Simulation summary

r²SCAN gives LaAuZn [P6_3/mmc] a real part of the dielectric function at 633 nm of -11 and an ε″(633 nm) of 11. r²SCAN predicts that PdAu4In [C2/m] has a real part of the dielectric function at 633 nm of -9.9 and an ε″(633 nm) of 12. r²SCAN predicts that LaPd6Al [P4/mmm] has a real part of the dielectric function at 633 nm of 2.3 and an ε″(633 nm) of 27. r²SCAN gives ScNiIr [Imma] a real part of the dielectric function at 633 nm of -6.8 and an ε″(633 nm) of 32. r²SCAN predicts that HoRhSi [Pnma] has a real part of the dielectric function at 633 nm of 5.6 and an ε″(633 nm) of 13. r²SCAN predicts that HfRh5In4 [P4/mmm] has a real part of the dielectric function at 633 nm of 2.3 and an ε″(633 nm) of 16. r²SCAN gives Mg2ZrIn4Sn [I4/mmm] a real part of the dielectric function at 633 nm of -15 and an ε″(633 nm) of 38. r²SCAN predicts that Y3Cu3Si [C2/m] has a real part of the dielectric function at 633 nm of -4.5 and an ε″(633 nm) of 14. r²SCAN gives YMg3Pd12 [P4/mmm] a real part of the dielectric function at 633 nm of -0.83 and an ε″(633 nm) of 17. r²SCAN predicts that BaCu3Ga [Imma] has a real part of the dielectric function at 633 nm of -5.9 and an ε″(633 nm) of 14. r²SCAN predicts that Hf4Pd15Al [P4/mmm] has a real part of the dielectric function at 633 nm of 25 and an ε″(633 nm) of 33. r²SCAN predicts that Ti4In2BN [P-3m1] has a real part of the dielectric function at 633 nm of 2.6 and an ε″(633 nm) of 19. r²SCAN gives Hf2IrGa [P21/m] a real part of the dielectric function at 633 nm of 5.2 and an ε″(633 nm) of 19. r²SCAN gives SrNiPd2Ga4 [R-3m] a real part of the dielectric function at 633 nm of -1.5 and an ε″(633 nm) of 11. r²SCAN gives dibarium silicide (Ba2Si) [P-62m] a real part of the dielectric function at 633 nm of 2.8 and an ε″(633 nm) of 18. r²SCAN gives Pd3PtSn [Pnma] a real part of the dielectric function at 633 nm of -9.7 and an ε″(633 nm) of 24.